Simulation summary

Crystal & Space group & Functional & Total magnetic moment per atom [μB per atom] \\
\hline
BaPd$_{3}$ & Pm-3m & GGA-PBE & 0.00 \\